## Sn4S3SeTe4 (P3m1), substitutional Al impurity at the Sn site (site 1 of 4), sublattice concentration 1/12
r²SCAN+D3(BJ) results
a: 3.865 Å
c-axis lattice parameter: 25.53 Å
average distance from the impurity site to the 6 nearest atoms: 2.659 Å
volume change per atom: -1.264 %

## TaW3S2Se6 (Pmm2), substitutional Te impurity at the Se site (site 1 of 3), sublattice concentration 1/12
r²SCAN+rVV10 results
a: 3.322 Å
unit-cell parameter b: 12.95 Å
c-axis lattice parameter: 5.756 Å
average distance from the impurity site to the 3 nearest atoms: 2.707 Å
volume change per atom: 1.579 %

## AgCNS (Pnnm), substitutional Se impurity at the S site, 12.5% Se substitution
hybrid DFT (HSE06) results
a: 7.244 Å
unit-cell parameter b: 11.51 Å
c-axis lattice parameter: 4.295 Å
d_avg (doped site to nearest atom): 1.815 Å
volume change per atom: 1.352 %

## ordered ZrS1.5Te0.5 (C2/m), substitutional Sb impurity at the S site (site 2 of 3), sublattice concentration 1/18
r²SCAN+D3(BJ) results
a: 14.23 Å
unit-cell parameter b: 3.724 Å
c-axis lattice parameter: 13.00 Å
average distance from the impurity site to the 3 nearest atoms: 2.877 Å
volume change per atom: 0.441 %